Computed values

- LaAsS (Pnma): r2SCAN+D4 zero-field NQR frequency ν_NQR of ⁷⁵As 122.7 MHz
- LaAsTe (P21/m): r2SCAN+D4 zero-field NQR frequency ν_NQR of ⁷⁵As 123.8 MHz
- AsTeI (C2/m, monoclinic): r2SCAN+D4 zero-field NQR frequency ν_NQR of ⁷⁵As 44.0 MHz
- AcAsS (P4mm, tetragonal): r2SCAN+D4 zero-field NQR frequency ν_NQR of ⁷⁵As 124.1 MHz